DFT results

crystal; space group; case; method; remark; result
orthorhombic ordered Cd0.75Hg0.25S; Amm2; +1.5% biaxial strain in the (010) plane, other dimensions held; DFT-PBEsol; -; "reciprocal of the direction-averaged inverse hole effective mass 0.245 m0; median of the optical transition energies 4.510 eV; strain energy Es 4.234 meV/atom; avg. in-plane stress (+ = tension) 1.892 GPa"
trigonal Li2SiF6 (lithium fluorosilicate); P321; on the lattice of Li2GeF6; DFT-PBEsol; doubtful: two programs disagree under PBEsol; reciprocal of the direction-averaged inverse hole effective mass 5.318 m0
K3MnCl5; I4/mcm; -; DFT-PBEsol; doubtful; reciprocal of the direction-averaged inverse hole effective mass 3.398 m0
CdAl2O4; Imma; +4.5% biaxial strain in the (001) plane; DFT-PBEsol; -; "reciprocal of the direction-averaged inverse hole effective mass 1.085 m0; strain energy Es 29.93 meV/atom; avg. in-plane stress (+ = tension) 9.355 GPa"
Li2BeSnSe4; I-4; at 0.5 GPa; SG4; -; reciprocal of the direction-averaged inverse hole effective mass 0.510 m0
monoclinic MnPdO4; C2/m; -; rev-vdW-DF2; doubtful; reciprocal of the direction-averaged inverse hole effective mass 3.369 m0
Ba2AsBr; R-3m; -; DFT-r2SCAN; doubtful; reciprocal of the direction-averaged inverse hole effective mass 1.481 m0
YAP (yttrium orthoaluminate); -; +2% biaxial strain in the (100) plane; DFT-r2SCAN; -; "reciprocal of the direction-averaged inverse hole effective mass 1.026 m0; strain energy Es 9.732 meV/atom; avg. in-plane stress (+ = tension) 7.761 GPa"
Al5GaP5As; Pmm2; +4.5% shear strain between [001] and [010]; DFT-r2SCAN; -; "reciprocal of the direction-averaged inverse hole effective mass 0.340 m0; strain energy Es 8.677 meV/atom; τ 2.959 GPa"
rhombohedral Cs2InBiI6; R-3; -; DFT-PBEsol; -; reciprocal of the direction-averaged inverse hole effective mass 0.062 m0
monoclinic MgIn2Se2Te2; C2; -; DFT (LDA); doubtful; reciprocal of the direction-averaged inverse hole effective mass 0.252 m0
CaIn2SiO6; Cc; -; DFT-r2SCAN; doubtful; reciprocal of the direction-averaged inverse hole effective mass 2.459 m0